Calculated properties

r²SCAN run on bismuth vanadium fluoride (BiV2F9) [P321] finished: cell volume per atom = 13.9 Å³ per atom